When GaKSe2 (I-4m2, tetragonal) is calculated with r2SCAN with independent particles and HSE06's gap, where absorption reaches 1 per μm (remark: by direct transitions alone, 0.39 eV above the indirect gap), the absorption onset (α = 1 μm⁻¹) is 2.50 eV.